DFT results

Q: What does PBEsol give for KInTe2 in I4/mcm?
A: The lattice constant a is 8.535 Å, the unit-cell edge length c is 7.254 Å, the mass density is 5.143 g/cc, the ⟨dNN⟩ is 3.020 Å and the separation of the closest pair of atoms is 2.818 Å.
In the lab, it shows a = 8.52, c = 7.39 Å.